Calculations on Na2LaHoTe4 in P2/m, no. 10 with r2SCAN+rVV10 yield an E_form of -1.59 eV per atom.

Calculations on La3Zn8Al3 in Immm, no. 71 with r²SCAN yield an average partial charge on lanthanum by Bader partitioning of 1.39 e, an average partial charge on zinc by Bader partitioning of -0.59 e and an average partial charge on aluminum by Bader partitioning of 0.20 e.

With r²SCAN, we obtain for Ba6AgZn5 in Cmmm, no. 65 a L* (CIELAB colour) of 78, a color coordinate a* of -5, a b* (CIELAB color) of -7 and a metric chroma C*ab of 9.

With r²SCAN, we obtain for SrPd3Sn2 in P6/mmm, no. 191 an ε2^inter(0.5 eV) of 58, an ε2^inter(0.75 eV) of 38, an ε2^inter(1 eV) of 18, an ε2^inter(1.25 eV) of 14, an ε2^inter(1.5 eV) of 14 and an ε2^inter(2 eV) of 12.